## galena (lead monosulfide) (Fm-3m, cubic)
DFT-PBE results
calculated VBM–CBM gap: 0.29 eV
lab value: band gap 0.42 eV (300 K)